DFT results

Calculations on Sr2RhMnO6 (P-3m1) with PBE+U yield a cell volume per atom of 12 A^3/atom. Calculations on Zr2Co2PSb (#160) with PET-OMat-S (machine-learned potential) (remark: without LO-TO splitting) yield a highest phonon wavenumber at q = 0 (without LO–TO splitting) of 290 1/cm. With r2SCAN, we obtain for SnOS (#198) (+3% strain applied along the [110] axis) a theoretical minimum direct band gap of 0.570 eV. Calculations on HfVO4 (Pmc21) with SevenNet-0 (machine-learned potential) (remark: without LO-TO splitting) yield a highest phonon wavenumber at q = 0 (without LO–TO splitting) of 926 1/cm. Calculations on CsCl-type AlCo with MACE-MPA-0 (machine-learned potential) yield a cell volume per atom of 12 A^3/atom. With LDA, we obtain for ScGe2SbTe5 (#156) (remark: doubtful: the gap is so narrow that the bands may be inverted) a me* of 0.18 m0. With PBEsol, we obtain for cubic Rb2Te a me* of 0.29 m0. Calculations on Ca2HfSnO6 (Fm-3m) with revPBE yield a cell volume per atom of 14 A^3/atom.